Calculated properties

Hf5Te (C2/m, no. 12) was studied in r2SCAN+D3(BJ)-ATM, where its density of states N(E) averaged over approximately E_F ± 0.2 eV equals 0.738 states/eV per atom.

In6Al2O (Fm-3m) (on the lattice of Sc6Al2O) was studied in r2SCAN+rVV10 (remark: doubtful), where its density of states N(E) averaged over approximately E_F ± 0.2 eV equals 0.380 states/eV per atom.

Sn2GePb5 (Pm, no. 6) (+4.5% (001) biaxial strain) was studied in HSE03, where its density of states N(E) averaged over approximately E_F ± 0.2 eV equals 0.196 states/eV per atom, its energy relative to the unstrained structure equals 30.76 meV/atom and its average in-plane normal stress (+ tensile, − compressive) equals 2.668 GPa.

ScRh3B2 (P6/mmm, no. 191) was studied in r2SCAN, where its density of states N(E) averaged over approximately E_F ± 0.2 eV equals 0.393 states/eV per atom, its direction-averaged Drude plasma frequency equals 4.580 eV, its unscreened plasma energy in the basal plane equals 3.117 eV, its c-axis Drude plasma frequency equals 6.596 eV, its direction-averaged ρλ equals 12.68 10⁻¹⁶ Ω m² and its basal-plane ρλ equals 25.32 10⁻¹⁶ Ω m².

Within HSE06, ZrAu2Al (P6_3/mmc, no. 194) is found to have a density of states N(E) averaged over approximately E_F ± 0.2 eV of 0.366 states/eV per atom.

Ta3Ru4Cu (Pmmm) was studied in HISS, where its density of states N(E) averaged over approximately E_F ± 0.2 eV equals 0.081 states/eV per atom.

Hf2GaP (Cmcm, no. 63) was studied in BEEF-vdW, where its density of states N(E) averaged over approximately E_F ± 0.2 eV equals 0.398 states/eV per atom.

Within HSEsol, YTiNb2Ge2 (P4mm) is found to have a density of states N(E) averaged over approximately E_F ± 0.2 eV of 0.556 states/eV per atom.

PtBiTe (Pmn2_1, no. 31) was studied in PBEsol, where its density of states N(E) averaged over approximately E_F ± 0.2 eV equals 0.519 states/eV per atom, its polycrystalline shear modulus in the Voigt-Reuss-Hill approximation equals 28.32 GPa, its isotropic Young's modulus in the Voigt–Reuss–Hill (VRH) scheme equals 77.41 GPa, its VRH Poisson's ratio equals 0.367, its isotropic aggregate V_P equals 3.436 km/s and its shear sound speed (polycrystalline) equals 1.576 km/s.

Within WC, Au5Sn2 (P4/mmm, no. 123) is found to have a density of states N(E) averaged over approximately E_F ± 0.2 eV of 0.281 states/eV per atom.

Within r2SCAN, Ba2N2F (C2/c, no. 15) is found to have a density of states N(E) averaged over approximately E_F ± 0.2 eV of 0.369 states/eV per atom.

Within r2SCAN+SOC, Ga2B2AsBi3 (C2) is found to have a density of states N(E) averaged over approximately E_F ± 0.2 eV of 0.029 states/eV per atom.